SevenNet-0 (machine-learned potential) run on hexagonal Ta5C2N3 (P-6m2), point defect Vac_{N}^{0} (site 2 of 2), 40-atom cell, chemical potentials of the pure elements finished: E_form = 3.2 eV
HSE run on tetragonal Ca2Au4Zn3Sn (P-4m2), point defect Vac_{Zn}^{0} (8-fold site), 30-atom cell, chemical potentials of the pure elements (remark: doubtful: it includes the strain energy of another functional's geometry) finished: E_form = 0.8 eV
GGA-PBEsol run on rhombohedral HfTaC2 (R-3m), point defect Vac_{C}^{0}, 28-atom cell, chemical potentials of the pure elements finished: E_form = 0.9 eV
r²SCAN+D3(BJ) run on monoclinic TiMo3S5Se3 (Cm), point defect Vac_{S}^{0} (site 4 of 5), 24-atom cell, chemical potentials of the pure elements finished: E_form = 3.6 eV
r²SCAN run on tetragonal Pd4NiAlP (P4/mmm), point defect Vac_{Ni}^{0}, 28-atom cell, chemical potentials of the pure elements finished: E_form = 0.8 eV
HSE run on Ti6Sn2O (P-3m1), neutral Sn interstitial, 27-atom cell, from the pure elements (remark: doubtful: it includes the strain energy of another functional's geometry) finished: E_form = 4.6 eV
rVV10 run on orthorhombic V2NbMoTe8 (Pmm2), point defect Va_{V}^{0} (site 2 of 2), 24-atom cell, chemical potentials of the pure elements finished: E_form = 1.8 eV
DFT-LDA run on Pb3SSe2 (P21/m), neutral Pb vacancy (next to 3 S and 3 Se), 24-atom cell, from the pure elements finished: E_form = 2.5 eV
r²SCAN+SOC run on trigonal HfZrTiTe6 (P3m1), point defect Zr_{i}^{0}, 36-atom cell, chemical potentials of the pure elements (remark: doubtful: it includes the strain energy of another functional's geometry) finished: E_form = -0.8 eV
r²SCAN+rVV10 run on Ta2NbMoS8 (Pmm2), neutral S vacancy (next to 2 Nb and 1 Ta), 24-atom cell, from the pure elements finished: E_form = 2.7 eV
PET-MAD-S 1.6 (machine-learned potential) run on Au8Al (C2/m), neutral Au vacancy (site 3 of 3), 27-atom cell, Au-rich finished: E_form = 0.1 eV
r²SCAN run on Ta2W9Mo (I4/mmm), neutral Ta vacancy, 24-atom cell, from the pure elements finished: E_form = 4.6 eV